{"compound": "ordered CaTe0.8Se0.2", "space_group": "C2/m", "method": "r2SCAN", "formation energy [eV/atom]": -2.0}
{"compound": "FNS", "space_group": "P-421c", "system": "at 3 GPa", "method": "GW (G0W0@r2SCAN)", "calculated lowest direct bandgap [eV]": 6.079, "median energy of optical excitations [eV]": 11.68}